r²SCAN predicts that Pt substituting for Ni (next to 12 Ni) in Ni₇Sn (Fm3̄m) (sublattice concentration 1/28) (remark: doubtful) has a net spin magnetic moment per cell of 14.34 Bohr magnetons.
RPA@r2SCAN gives CaMgSn₂O₆ (R3) an E_form of -2.45 eV atom⁻¹.
r²SCAN gives Hf2NiGeSi (C2/m) an E_form of -0.84 eV atom⁻¹.
GGA-PBEsol gives the (110) surface of CrTiZrN₃ (I4mm) (d_slab = 8.7 Å) a magnetization M of 0.44 μB per atom.